With r²SCAN+rVV10, we obtain for rhombohedral Cs2 Dy2 S3 Se1 in R-3m (remark: 4f moments left out) a total magnetic moment per atom of 0.0 μ_B/atom.
Calculations on tetragonal Ge2 O6 Ti1 in P42/mnm with DFT-r2SCAN yield a total magnetic moment per atom of 0.0 μ_B/atom.
Calculations on tetragonal La2 Sb2 Se3 Sn1 in P4/nmm with DFT-PBEsol yield a total magnetic moment per atom of 0.0 μ_B/atom.
With r²SCAN+rVV10, we obtain for hexagonal Ca2 F6 Sr1 in P-6 a total magnetic moment per atom of 0.0 μ_B/atom.
Calculations on rhombohedral C6 Ti7 in R-3m with DFT-r2SCAN (remark: the magnetic order is undecided) yield a total magnetic moment per atom of 0.1 μ_B/atom.
With DFT-r2SCAN, we obtain for tetragonal As4 Cs1 Nb4 Ta14 W4 in P4/mmm a total magnetic moment per atom of 0.0 μ_B/atom.
With r²SCAN+rVV10, we obtain for monoclinic Cs3 Ga3 S4 Te2 in C2/c a total magnetic moment per atom of 0.0 μ_B/atom.
Calculations on monoclinic Au1 Ca3 Gd1 O16 Pd11 in Cm with DFT-r2SCAN (remark: the magnetic order is undecided) yield a total magnetic moment per atom of 0.2 μ_B/atom.
With r²SCAN+rVV10, we obtain for tetragonal Na2 O9 Si4 in P-421m a total magnetic moment per atom of 0.0 μ_B/atom.
Calculations on tetragonal As5 Ba2 K1 Mg2 Mn3 in P4/nmm with r²SCAN+rVV10 yield a total magnetic moment per atom of 0.0 μ_B/atom.
With r²SCAN+D4, we obtain for cubic N1 Sb1 in P213 a total magnetic moment per atom of 0.0 μ_B/atom.
Calculations on NaNbN2 in P21/c with DFT-r2SCAN yield a total magnetic moment per atom of 0.0 μ_B/atom.